[r2SCAN+rVV10//rev-vdW-DF2] the reaction CH2C(C)C(C)CH2* → 2 CH2CC* on Al/Ru-terminated RuAl(110) (remark: the same calculation in rev-vdW-DF2 missed its lab check; the slab's lower magnetic state isn't used): E_a from the adsorbed reactant = 1.03 eV
[rev-vdW-DF2] the reaction CH3CH2I* → C2H5* + I* on Mo(110) precovered with 10.7 O per nm², 1.12 nm² cell (remark: this method missed its lab check on clean surfaces' barriers; the layer has a lower arrangement that the search missed; the barrier may be too high, as the path starts above the reactants' lowest state; the layer rearranges into a higher form than its reference, and a lower one may exist): E_a from the adsorbed reactant = 0.93 eV, E_a,rev (from separately adsorbed products) = 2.28 eV, coverage-induced shift of the transition-state energy from its clean-surface value, both relative to the gas phase = 0.86 eV
[r2SCAN+rVV10//rev-vdW-DF2] ring-opening step cyclo[CCHCHCHCCHCHCH]* -> CHCHCCHCHCHCCH* on the Rh(100) surface (remark: the same calculation in rev-vdW-DF2 missed its lab check): E_a from the adsorbed reactant = 0.74 eV
[optB88-vdW//rev-vdW-DF2] reaction Ru(Me-amd)2(CO)2* → Ru(Me-amd)(CO)2* + Me-amd* on Ru(0001) precovered with 3.8 NH per nm², 1.59 nm² cell, Me-amd: N,N'-dimethylacetamidinate (remark: the same calculation in rev-vdW-DF2 missed its lab check on clean surfaces' barriers; the barrier may be far too high, as the path may not begin at the reactant's lowest pose; DFT didn't follow the whole path): E_a from the adsorbed reactant = 0.43 eV, transition-state level on the energy profile, with the gas-phase reactant as zero = -3.19 eV
[RPBE//rev-vdW-DF2] dissociation of adsorbed Ir(CH2CHCH2)3 into adsorbed Ir(CH2CHCH2)2(CH2CCH2) and H on CH2CHCH2-precovered Ir(111) (1.9 CH2CHCH2 per nm²), surface cell area 1.61 nm² (remark: the reactant is unbound in this method, so this means little): E_a from the adsorbed reactant = 0.47 eV
[RPBE//rev-vdW-DF2] surface reaction CNH_ads → NH_ads + C_ads at the Al-terminated (100) surface of NiAl: E_a from the adsorbed reactant = 1.03 eV